Calculated properties

r2SCAN run on Nb2Mn3Ni (space group P63/mmc), (10-11) surface, ending in 2 Mn over Ni finished: work function = 4.19 eV
r2SCAN run on MnFe2B4 (space group Immm), (011)-oriented surface, B-terminated, with Fe beneath finished: work function = 5.07 eV